Computed values

Mg2Y3CrS8 (space group R-3m), As atom occupying a S lattice site (next to 1 Mg and 3 Y), 1/16 substitution | r²SCAN (remark: doubtful) | net spin moment of the cell 7 μB
antifluorite Na2Se (space group Fm-3m), P substituting for Se, 1 in 8 | GGA-PBEsol | net spin moment of the cell 1 μB | largest spin moment on one atom 0.304 μB
Sr4RuGaO8 (space group Cmmm), neutral Ga self-interstitial, 28 atoms/cell | HSE (remark: not the ground state) | net spin moment of the cell 3 μB
TiO2-II (space group Pbcn), Ag substituting for Ti, 1 in 8 | r2SCAN+rVV10 | net spin moment of the cell 1 μB | largest spin moment on one atom 0.351 μB
HAlSO5 (space group C2/c), Ge atom occupying an Al lattice site, 1/4 substitution | LDA | net spin moment of the cell 0.952 μB | largest spin moment on one atom 0.346 μB
zinc-blende indium phosphide (space group F-43m), Fe atom occupying an In lattice site, 1/16 substitution | r²SCAN | net spin moment of the cell 5 μB | largest spin moment on one atom 3.604 μB
SnTeS4 (space group Pmn2_1), In atom occupying a Te lattice site, 1/4 substitution | rVV10 (remark: doubtful: the moment doesn't fit the electron count, so bands are partly filled on this k-mesh) | net spin moment of the cell 0.550 μB | largest spin moment on one atom 0.060 μB
w-BN (space group P63mc), Fe substituting for B, 1 in 36 | GGA-PBEsol | net spin moment of the cell 5 μB | largest spin moment on one atom 3.285 μB
MnB2TiO6 (space group R-3), neutral Ti monovacancy, 40 atoms/cell | LAK | net spin moment of the cell 16 μB | largest spin moment on one atom 3.951 μB
CsPS3 (space group Immm), Sb atom occupying a S lattice site (5-fold site), 1/18 substitution | r2SCAN+rVV10 | net spin moment of the cell 1 μB | largest spin moment on one atom 0.290 μB
Fe (space group Fm-3m) | GGA-PBEsol (remark: doubtful) | net spin moment of the cell 3.425 μB | largest spin moment on one atom 1.290 μB; vs experiment: Fe (fcc, Fm-3m): ordered moment 0.7 μB (for Fe, metastable fcc phase)
β-copper(II) orthovanadate, F atom occupying an O lattice site (site 1 of 4), 1/16 substitution | r2SCAN+rVV10 (remark: not the ground state) | net spin moment of the cell 5 μB | largest spin moment on one atom 0.655 μB
tetragonal palladium sulfide, Fe atom occupying a Pd lattice site (site 2 of 3), 1/16 substitution | HSE (remark: doubtful) | net spin moment of the cell 2 μB
akimotoite (magnesium metasilicate), Ta atom occupying a Mg lattice site, 1/8 substitution | r2SCAN+rVV10 | net spin moment of the cell 3 μB | largest spin moment on one atom 1.434 μB
YCd2BiO6 (space group R3), Ti atom occupying a Bi lattice site, 1/4 substitution | GGA-PBEsol | net spin moment of the cell 1 μB | largest spin moment on one atom 0.168 μB
plutonium dioxide (space group Fm-3m), neutral O self-interstitial, 24 atoms/cell | LDA+U | net spin moment of the cell 30 μB | largest spin moment on one atom 4.325 μB